First-principles data

When a gain peak (mostly the O-H stretch of hydrogen-bonded OH bonded to Si) in the infrared difference spectrum (after less before, reacting groups only, field normal to the surface, 20 cm-1 line width) of the step O-H* + Ir(EtCp)(cod) → O-Ir(cod)* + EtCpH (cod = 1,5-cyclooctadiene) on α-cristobalite SiO$_{2}$(101) surface with 4.9 single silanol groups per nm² (1.6 nm² cell) is calculated with r2SCAN+rVV10 (remark: such values missed their lab check in r2SCAN+rVV10; the product may have lower forms), the harmonic vibrational wavenumber ν̃ is 3522 cm^-1.